Simulation summary

1. low-density amorphous InGaZnO4 (4.75 g/cm³), Zn atom (bonded to 4 O; 3.49 Å from the defect) at an O vacancy (charge 0; the missing O was bonded to 2 In, 1 Ga and 1 Zn; nearest metals Zn at 1.8 Å, Ga at 1.9 Å, In at 2.6 Å, In at 2.6 Å and Ga at 3.3 Å): r2SCAN (remark: such values missed their lab check; a learned potential made the glass) ⁶⁷Zn NQCC (C_Q) 29.1 MHz, EFG asymmetry parameter η 0.35
2. one Ru atom replacing one Si atom 1.4 Å under the Si-terminated (111) face of NiSi2: rev-vdW-DF2 z(Ru) − z(top atoms of clean surface) -1.47 Å, Ru off-centering distance 0.03 Å, Ru–Ni nearest-neighbour distance 2.51 Å, Ru–Si nearest-neighbour distance 2.55 Å, atoms-in-molecules (AIM) charge of ruthenium -0.45 e, largest shift in a host atom's position 0.26 Å
3. gaseous TeH(NCO), name: hydrido(isocyanato)tellurium: PBE0-D3(BJ)//ωB97X-D3(BJ) (remark: not checked against measurements) vertical ionization potential 8.76 eV, adiabatic ionisation energy 8.66 eV, electron affinity (vertical) 0.53 eV, adiabatic EA 1.63 eV, negative-ion vertical detachment energy 2.92 eV
4. amorphous In-Ga-Zn-O (In:Ga:Zn = 1:4:1), O atom (bonded to 2 Ga and 1 Zn at 1.84 to 2.01 Å), defect-free, melt-quenched sample 2: LAK on r2SCAN geometries (remark: such values missed their lab check; a learned potential made the glass) ¹⁷O quadrupole coupling constant (C_Q) 5.08 MHz
5. reaction HF + SiH(OH)(GeH3)2 → SiHF(OH)(GeH3) + GeH4 in aqueous solution, 1 M undissociated species in pure water, implicit solvent only: ωB97M-V/C-PCM//B3LYP-D4 (remark: checked against only a few measurements) change in Gibbs energy on reaction at 25 °C -130.0 kJ/mol
6. Al_3 on α-Al2O3(0001) with 15.3 μ-OH per nm² (hydroxylated surface), most favorable adsorption geometry found, cluster unreacted with the surface: rev-vdW-DF2 (remark: the same calculation in r2SCAN+rVV10 missed its lab check; may include a change of the surface itself; rests on an intact structure that is metastable against reacting with the surface) binding energy per atom relative to isolated adatoms (positive = bound) 0.74 eV, E_(N−1) + E1 − EN (adsorbed clusters and isolated adatom) 1.76 eV, excess energy per atom relative to the bulk metal 1.38 eV, mean adsorption energy per atom relative to free atoms (positive = exothermic) 1.97 eV
7. amorphous In-Ga-Zn-O (In:Ga:Zn = 2:1:2), O atom (bonded to 1 In, 1 Ga and 1 Zn; 3.26 Å from the defect) at an O vacancy holding one H (charge +1; as H on metal; the missing O was bonded to 2 In, 1 Ga and 1 Zn; nearest metals Zn at 1.9 Å, In at 2.2 Å, Ga at 2.4 Å, In at 2.6 Å and Zn at 3.1 Å): LAK on r2SCAN geometries (remark: such values missed their lab check; a learned potential made the glass) ¹⁷O quadrupole coupling constant (C_Q) 3.09 MHz
8. amorphous GaZnO_x (Ga/Zn = 1/1), O atom (bonded to 2 Ga and 1 Zn at 1.87 to 1.89 Å), defect-free, melt-quenched sample 2: r2SCAN with semicore states (remark: such values missed their lab check; a learned potential made the glass) ¹⁷O quadrupole coupling constant (C_Q) 4.95 MHz